We ran ωB97M-V//ωB97X-D3(BJ) on the product complex of the gas-phase oxygen transfer Rh(EtCp) + N2O → RhO(EtCp) + N2 (triplet electronic state) (remark: not checked against measurements) and found that its enthalpy change from the free reactants at 298 K is -236.1 kJ/mol. When the reaction O-Si(OMe)3* + H2O → O-Si(OH)(OMe)2* + MeOH (co-reactant's ligand exchange; following O-H* + Si(OMe)4 → O-Si(OMe)3* + MeOH; the grafted Si is bonded to one O of the surface) on SiO2(101) (α-cristobalite, 4.9 single silanols/nm²) (periodic cell with a 1.63 nm² cross section) is calculated with rev-vdW-DF2//r2SCAN+rVV10 (remark: not checked against measurements), the reactant adsorption energy (negative if bound) is -0.71 eV, the reaction energy from separated reactants to separated products is 0.22 eV, the ΔE_rxn (separated reactants → separated products, best site found) is 0.04 eV, the pre-desorption reaction energy E_rxn (vs. separated reactants) is -0.41 eV and the desorption energy of the gaseous byproduct is 0.63 eV. We ran PBE0-D3(BJ)/SMD//B3LYP-D4 on the aqueous cleavage of the Si-O bond of Si(CH2OH)(OH)2-OSiH3 (a cluster model of a low-k film or a silane's monolayer) by water (helped by H3PO4) (3 further explicit waters, etchant at 1 mol/L, an alternative to the lowest path found, associative path) (remark: this method missed its lab check; a structure keeps a stray imaginary mode) and found that its ΔG‡(25 °C, largest rise from reactants or any earlier minimum) is 76.9 kJ/mol. We ran HSE on Te on Si's site near the interface of pseudomorphic Si0.75Ge0.25 on Si(001) (2.0 Å from interface 1 into the Si, bonded to 4 Si atoms) (remark: one site in one model; shallow levels aren't counted) and found that its equilibrium charge state with E_F = E_VBM of Si0.75Ge0.25 is 2 e and its q(E_F = E_CBM), Si0.75Ge0.25 is 0.00 e. We ran r²SCAN on a substrate-free layer, 0.66 nm thick, parallel to the (112) plane of NbP (I4_1md) (6 atomic layers thick, different top and bottom surfaces, ordered adsorption of O (3.4 atoms/nm²) on the Nb-terminated top only, conduction along [1-10] at 300 K) (remark: not checked against measurements; for the clean film: magnetic here, unlike the bulk, perhaps spuriously; for the clean film: functionals differ widely on its moments) and found that its ballistic conductance normalized to the clean-film value in the same crystallographic direction is 1.58. When the reaction Si-CH3 + HBr → Si-Br + CH4 of one molecule with one Si-CH3 bond in organosilicate glass (SiCOH) with one methyl group to three Si (modelled as Si30C10O55H30) (lowest found in a search over such bonds) is calculated with PBE0-D3(BJ) on r2SCAN+rVV10 geometries (remark: barely checked against measurements; the glass is a bond-switching model; probably about 0.2 eV too low, to judge by coupled cluster on molecules), the E_TS (vs. free gas + empty glass) is 1.37 eV. We ran LDA on r2SCAN+rVV10 geometries on a short-circuited CoAl(110)/Hf0.5Zr0.5O2(001)/CoAl(110) capacitor with a ferroelectric Pca2_1 film (8 cation layers, ordered cation arrangement, CsCl-type CoAl pseudomorphic to the film, single ferroelectric domain, abrupt junctions, P relative to centrosymmetric cubic fluorite) (remark: not checked against measurements; the electrode is strained by up to 6.9%; sensitive to spin) and found that its E_z in the film (+z along the out-of-plane polarization) is 6.3 MV/cm. We ran LAK on r2SCAN geometries on an O atom (bonded to 3 Ga; 2.48 Å from the defect) at interstitial H (charge -1; as H on metal; nearest metals Ga at 1.7 Å, Ga at 1.8 Å, Ga at 2.6 Å, Zn at 2.7 Å and In at 3.1 Å) in amorphous In-Ga-Zn oxide (In:Ga:Zn = 1:4:1) (remark: such values missed their lab check; a learned potential made the glass; usually not the lowest form at this charge) and found that its nuclear quadrupole coupling constant C_Q of ¹⁷O is 5.38 MHz. We ran PBEsol ΔSCF on r2SCAN+rVV10 geometries on a surface Ti atom (bonded to 5 O, and to O of the adsorbate; 2.5 Å below the adsorbate-free surface's top heavy atom) beside intact adsorbed EtOH on chlorinated rutile TiO2(110), with 2.6 terminal Cl and 2.6 bridging Cl per nm² (coverage 0.87 per nm²) (remark: its lab check passed, but had no case like this; its calibration, in a metal, may not carry over; less sure, as electrons probably drifted into a level that the hole pulls down; less sure for a transition metal in a compound) and found that its binding energy E_b of the titanium 2p3/2 level with respect to the vacuum level of the surface without adsorbates (calibrated to one measured line) is 463.89 eV. We ran rev-vdW-DF2 on the reaction Al(CH3)3* → Al(CH3)2* + CH3* on Al-terminated RuAl(100) precovered with 3.1 (Cp) per nm² (simulation cell of 1.61 nm² in the surface plane) (remark: this method missed its lab check on clean surfaces' barriers; the barrier may be far too high, as the path may not begin at the reactant's lowest pose; it binds differently on the clean surface; the clean surface's cell may differ in width) and found that its change in transition-state energy from the clean surface, with both energies relative to the gas is 1.48 eV. When the reaction H2O2 + SiH(OH)2(NHSiH3) → SiH3(NH2) + SiH(OH)2(OOH) in aqueous solution (1 M undissociated species in pure water, implicit solvent only) is calculated with ωB97M-V/C-PCM//B3LYP-D4 (remark: checked against only a few measurements), the G(products) − G(reactants) at 25 °C is -18.2 kJ/mol. When a silver interstitial defect (Ag_i) in orthorhombic Sb2Se3 is calculated with HSE (remark: a lower state may be missing; less sure for a partly filled d or f shell; a charge may not be stable; this method missed its lab check), the (+3/+1) CTL above the VBM is 0.28 eV and the (+3/+1) CTL below the CBM is 1.17 eV.